Calculated properties

Ag3CuS2 [I41/a] by DFT (LDA) (remark: doubtful: it includes the strain energy of another functional's geometry) => E_f -0.06 eV/atom
In2Al2SeS3 [C2/m], C2/m atomic arrangement with 60% mixed pairs by MACE-MPA-0 (machine-learned potential) => E_f -0.76 eV/atom